Compound  Space group  System  Functional  Remark  Result
ordered Mg<sub>0.25</sub>Cd<sub>0.75</sub>S<sub>0.25</sub>Se<sub>0.75</sub>  P3m1  -  DFT-PBEsol  -  directionally averaged hole effective mass (harmonic mean) 0.280 m_e
Ag<sub>2</sub>SiO<sub>3</sub> (silver metasilicate)  P2<sub>1</sub>2<sub>1</sub>2<sub>1</sub>  uniaxial strain ε = -1.6% along [010]  DFT-r2SCAN  -  maximum first-shell bond length around silver 2.882 angstrom; average transverse strain 0.671 %
AuAgCo2In2  P3m1  -  DFT-r2SCAN  -  volume 16.7 Å3/atom
Zr<sub>3</sub>SSe<sub>2</sub>Te<sub>3</sub>  P3m1  cell parameters taken from Pt<sub>3</sub>SSe<sub>2</sub>Te<sub>3</sub>  DFT-HSE06  -  mean density of states in a window of roughly ±0.2 eV centred on E<sub>F</sub> 0.159 states/eV per atom
Mg<sub>2</sub>TaO<sub>3</sub>  P-3m1  -  PET-OMat-S (machine-learned potential)  -  elastic stiffness constant C<sub>44</sub> 129.9 GPa; Poisson's ratio (Voigt–Reuss–Hill average) 0.227; v<sub>L</sub> (polycrystal) 6.757 km/s; transverse sound velocity v<sub>t</sub> of the polycrystalline aggregate 4.016 km/s; θ<sub>D</sub> from elastic constants 614.7 K
ErPtSb  F-43m  -  DFT-PBEsol  -  volume 23.1 Å3/atom
HfTe<sub>5</sub> (hafnium pentatelluride)  Cmcm  uniaxial strain ε = -1.5% along [001]  rev-vdW-DF2  -  strain energy 1.465 meV atom⁻¹; σ<sub>uniaxial</sub> (tensile > 0) -0.953 GPa
MgAl<sub>2</sub>O<sub>4</sub> (magnesium aluminate)  Cmce  -  DFT-PBEsol  doubtful  directionally averaged hole effective mass (harmonic mean) 1.671 m_e
BeGa<sub>2</sub>SiN<sub>4</sub>  I-42m  -  DD-r2SCANH  -  calculated direct band gap 5.455 eV
SO<sub>2</sub> (sulfur dioxide)  Aea2  -  DD-PBE0  -  calculated direct band gap 7.034 eV
LaZrCo<sub>2</sub>Ge<sub>2</sub>  P-3m1  -  DFT-r2SCAN  -  volume 18.4 Å3/atom
C<sub>2</sub>H<sub>8</sub>N<sub>4</sub>O<sub>3</sub>  P2<sub>1</sub>/c  at 1 gigapascals  HSE06+D3(BJ)  -  calculated direct band gap 7.043 eV
NiZrGeAs  P4/nmm  [110]–[001] shear strain: +1.5%  PBEsol+DMFT  -  largest long-lived d-shell local moment in the paramagnetic state 0.141 μ_B; largest instantaneous d-shell magnetic moment 0.978 μ_B; quasiparticle mass enhancement 1.246
CaGaSn  P6<sub>3</sub>/mmc  at 1 gigapascals  PET-MAD-S 1.6 (machine-learned potential)  -  volume 25.0 Å3/atom
RbLiPbF<sub>6</sub>  P312  -  DFT-r2SCAN  -  conduction-band effective mass 1.17 m_e
RuNi<sub>3</sub>Co<sub>2</sub>  P3m1  -  PET-OMat-S (machine-learned potential)  -  Hill-averaged shear modulus G<sub>H</sub> 101.4 GPa; Hill Young's modulus E<sub>H</sub> 259.9 GPa; elastic stiffness constant C<sub>11</sub> 365.9 GPa; elastic stiffness constant C<sub>12</sub> 140.1 GPa; elastic stiffness constant C<sub>13</sub> 102.2 GPa; elastic stiffness constant C<sub>33</sub> 371.8 GPa